Calculated properties

1. clean TiN (100) facet, benzoic acid adsorbed, 1.16 nm² periodic slab model: r²SCAN+rVV10 nearest-neighbour distance from the molecule's O to surface Ti 2.11 angstrom, adsorption-induced elongation of the molecule's longest-stretched O-C bond 5 %, adsorbate net charge from Bader analysis -0.74 e